Computed values

## InGaZnO4 in a low-density amorphous state at 5.53 g/cm³, Zn atom (bonded to 4 O; 3.77 Å from the defect) at interstitial H (charge -1; as a hydroxyl; nearest metals Zn at 2.3 Å, In at 2.5 Å, In at 2.6 Å, In at 3.0 Å and Ga at 3.5 Å)
LAK on r2SCAN geometries results
remark: such values missed their lab check; a learned potential made the glass; metals trap two of the electrons, and in HSE06 such forms are almost never as stable as charge +1; includes a lasting rearrangement of the glass
nuclear quadrupole coupling constant C_Q of ⁶⁷Zn: 42.9 MHz

## α-cristobalite SiO2(101) with 4.9 Q³ silanols/nm², C atom (in C8H12Ir; bonded to 2 H and 2 C; one of 4 alike) of the adsorbed product of the step O-H* + Ir(EtCp)(cod) → O-Ir(cod)* + EtCpH (cod = 1,5-cyclooctadiene), at a coverage of 0.61/nm²
HSE06 ΔSCF on r2SCAN+rVV10 geometries results
remark: not checked against measurements; the product may have lower forms
core-level C 1s binding-energy shift (relative to C bonded to 2 H and 2 C in gaseous Ir(EtCp)(cod), 1.50 and 1.52 Å from its heavy neighbours): -0.43 eV